Simulation summary

Q: What does r²SCAN give for B [Pnnm, No. 58]?
A: The magnetic moment is 0.0 μ_B/atom.

Q: What does r²SCAN give for YFe10Si2 [Immm]?
A: The magnetic moment is 1.9 μ_B/atom.
When YFe10Si2 (ThMn12 type, I4/mmm) is measured, the saturation moment per atom is 1.082 μB (77 K).

Task: estimate the HSE06+D3 result for CdAlBiTe (cadmium aluminum bismuth telluride) [R3m, No. 160].
Answer: magnetic moment 0.0 μ_B/atom

Q: What does r²SCAN give for intermetallic HfNb5 [Cmmm, No. 65]?
A: The magnetic moment is 0.0 μ_B/atom.

Task: estimate the r²SCAN result for intermetallic Mn3Co4Sn [I4/mmm, No. 139].
Answer: magnetic moment 1.6 μ_B/atom

Q: What does r²SCAN give for intermetallic Zr3Ru4In [Im-3m, No. 229]?
A: The magnetic moment is 0.0 μ_B/atom.

Q: What does HSE06+D3 give for ilmenite-type LiAsO3 [R-3]?
A: The magnetic moment is 0.0 μ_B/atom.

Task: estimate the r2SCAN+rVV10 result for NdSiSe3 [P21/c, No. 14] (remark: 4f moments left out).
Answer: magnetic moment 0.0 μ_B/atom

Task: estimate the r²SCAN result for Ti2CF [R-3m].
Answer: magnetic moment 0.0 μ_B/atom

Task: estimate the r²SCAN result for BaGa2As2 (barium gallium arsenide) [P2/m, No. 10].
Answer: magnetic moment 0.0 μ_B/atom

Q: What does vdW-DF-cx give for AsSeS [C2/m]?
A: The magnetic moment is 0.0 μ_B/atom.

Task: estimate the rev-vdW-DF2 result for 1T-RhTe2 [P-3m1, No. 164].
Answer: magnetic moment 0.0 μ_B/atom